First-principles data

- Zr5Al2C3 [R-3m], -1.5% uniaxial strain along [11-20]: DFT-PBEsol density of states within about 0.2 eV of the Fermi level 0.307 states/eV per atom, energy relative to the unstrained cell 3.224 meV/atom, uniaxial stress, positive in tension -4.230 GPa
- 3R-calcium disilicide: PW91 density of states within about 0.2 eV of the Fermi level 0.229 states/eV per atom, mean Fermi velocity 4.024 10⁵ m/s